At the r²SCAN, of the electrons alone, at long wavelengths level, Ag3AsBr6 (R-3) shows an optical index n of 2.402 and a n_max − n_min of 0.154. At the r²SCAN+rVV10 level, TaSeCl3 (Cmce) shows a net magnetization of 0.0 μ_B/atom.